Calculated properties

DFT (LDA) predicts that wurtzite Al0.67Sc0.33N alloyed with In at 4.17% of the cation sites (single-domain, fully relaxed Al30Sc16In2N48 supercell, one special quasi-random structure) (remark: the same calculation in r2SCAN+rVV10 missed its lab check) has a piezoelectric coefficient d33 of 32.1 pm/V, a piezoelectric coefficient d31 of -11.5 pm/V, a piezoelectric coefficient d15 of -2.7 pm/V and an effective piezoelectric coefficient d33,f of a clamped film along c of 14.93 pm/V. r2SCAN+rVV10 gives polar orthorhombic (Pca21) ZrO2 with N on 1.56% of the anion sites and F on 1.56% of the anion sites (mechanically free, Zr32O62NF cell, monodomain, long axis as 1, polarization as 3, sign of P taken from the fluorite reference) (remark: not checked against measurements) a piezoelectric coefficient d33 of -2.2 pm/V, a piezoelectric coefficient d31 of -2.4 pm/V, a piezoelectric coefficient d32 of -3.1 pm/V, a piezoelectric coefficient d15 of -2.9 pm/V, a piezoelectric coefficient d24 of 8.0 pm/V and an effective piezoelectric coefficient d33,f of a clamped film along c of -3.94 pm/V. hybrid DFT (HSE06) predicts that polar orthorhombic (Pca21) HfO2 with Mo on 6.25% of the cation sites and compensating vacancies on 3.12% of the cation sites (stress-free, one quasi-random Hf29Mo2O64 cell, single domain, axis 1 the long one and 3 along the polarization as counted from fluorite) (remark: not checked against measurements) has a piezoelectric coefficient d33 of -2.9 pm/V, a piezoelectric coefficient d31 of -13.0 pm/V, a piezoelectric coefficient d32 of -3.5 pm/V, a piezoelectric coefficient d15 of -7.5 pm/V, a piezoelectric coefficient d24 of 2.6 pm/V and an effective piezoelectric coefficient d33,f of a clamped film along c of -6.06 pm/V. DFT (LDA) predicts that wurtzite ZnO alloyed with Sr at 33.3% of the cation sites (single-domain, fully relaxed Zn32Sr16O48 supercell, one special quasi-random structure) (remark: the same calculation in r2SCAN+rVV10 missed its lab check; uncertain, as one strain is very soft; linear only in small strains) has a piezoelectric coefficient d33 of 43.4 pm/V, a piezoelectric coefficient d31 of -24.6 pm/V and a piezoelectric coefficient d15 of -36.0 pm/V.